DFT results

DFT-PBEsol run on Mg5In6Al in Immm finished: near-Fermi-level density of states (DOS, window half-width ≈ 0.4 eV) = 0.409 states/eV per atom
r2SCAN+D3(BJ) run on Sr3CaIrO6 in R-3c, Cl substituting for O, 1 in 24 finished: net spin magnetisation per cell = 3 μB, largest local spin magnetic moment μ_spin = 0.525 μB
HSE12 run on TiS2I2, Cl substituting for S (site 1 of 2) in a sheet, 1 in 12 (remark: doubtful: the run may have ended in a false, metastable or unconverged electronic or spin state) finished: conduction band minimum below the vacuum level = 4.68 eV
r2SCAN+SOC run on Y3AuAl3Si2 in P-62m finished: near-Fermi-level density of states (DOS, window half-width ≈ 0.2 eV) = 0.476 states/eV per atom
r2SCAN+D4 run on Mg4Ga2N in I4_1/amd finished: calculated band gap = 0.00 eV
DFT (r2SCAN) run on Hf3Nb4C2N5 in Cm, neutral N vacancy (site 3 of 5), 42-atom cell finished: near-Fermi-level density of states (DOS, window half-width ≈ 0.4 eV) = 0.324 states/eV per atom
DFT (LDA) run on CaCu2O3 in Pmmn, Cl substituting for O (4-fold site), 1 in 24 (remark: doubtful: it includes the strain energy of another functional's geometry) finished: ΔE_sub = 2.17 eV
PBEsol+DMFT run on NaMoF6 in Fm-3m finished: largest long-lived d-shell local moment in the paramagnetic state = 0.900 μB, highest instantaneous on-site magnetic moment of the d electrons = 1.480 μB